Computed values

- monoclinic ordered BeCdZn₀.₅Hg₀.₅S₃ [Cm], shear strain of +2.25% between the [100] and [010] directions: r²SCAN E_strain 0.556 meV per atom, shear stress σs 0.385 GPa
- CsK2TlCl4 [P2/m], +0.8% biaxial strain in the (001) plane: r2SCAN+SOC E_strain 0.274 meV per atom, mean in-plane stress (negative in compression) 0.158 GPa
- h-MgO [P6₃/mmc], +0.75% equibiaxial strain in (112̄0): rigid-ion Morse (force field) E_strain 0.558 meV per atom, mean in-plane stress (negative in compression) 1.058 GPa
- rhombohedral ordered PbS₀.₆Se₀.₄ [R3̄m], -3% strain applied along the [0001] axis: optB88-vdW E_strain 4.046 meV per atom, uniaxial normal stress (compression negative) -1.431 GPa
- rhombohedral Lu₄Ba₃O₉ [R32], +1% equibiaxial strain in (0001): GGA-PBEsol E_strain 2.603 meV per atom, mean in-plane stress (negative in compression) 2.567 GPa
- Al2PAsO8 [Cmmm], +1.2% shear strain between [001] and [100]: PET-MAD-S 1.6 (machine-learned potential) E_strain 0.912 meV per atom, shear stress σs 2.916 GPa
- cubic perovskite SrSiO₃, +3% strain applied along the [110] axis: rigid-ion Morse (force field) E_strain 5.961 meV per atom, uniaxial normal stress (compression negative) 5.957 GPa
- tetragonal Cd₄SnSe₅ [I4̄], +3% biaxial strain in (001), no Poisson relaxation: r²SCAN E_strain 15.66 meV per atom, mean in-plane stress (negative in compression) 2.577 GPa
- Al4PAs2Sb [I-42m], +3% uniaxial strain along [100]: r²SCAN E_strain 5.365 meV per atom, uniaxial normal stress (compression negative) 2.491 GPa
- BaTa2O6 [P-31m], +3% biaxial strain in the (11-20) plane: r²SCAN E_strain 11.40 meV per atom, mean in-plane stress (negative in compression) 3.831 GPa
- RbIn4I5 [I4/m], +2.25% biaxial strain in the (001) plane, other dimensions held: r²SCAN E_strain 4.818 meV per atom, mean in-plane stress (negative in compression) 0.709 GPa
- rhombohedral SnZnF₆ [R3̄], +3% equibiaxial strain in (0001): GGA-PBEsol E_strain 1.726 meV per atom, mean in-plane stress (negative in compression) 0.668 GPa
- Rb2HfIBr5 [I4mm], +1.5% shear strain between [110] and [001]: GGA-PBEsol E_strain 0.191 meV per atom, shear stress σs 0.118 GPa
- tetragonal AlBAs₂ [P4̄m2], -3% equibiaxial strain in (100): PET-OMAD-S (machine-learned potential) E_strain 20.56 meV per atom, mean in-plane stress (negative in compression) -6.226 GPa
- InGaAlN3 [Cm], +1.6% biaxial strain in the (010) plane, other dimensions held: SevenNet-0 (machine-learned potential) E_strain 7.849 meV per atom, mean in-plane stress (negative in compression) 6.016 GPa
- monoclinic ordered In₂Se₂.₅S₀.₅ [Cm], +1.2% strain applied along the [010] axis: LDA E_strain 0.843 meV per atom, uniaxial normal stress (compression negative) 0.926 GPa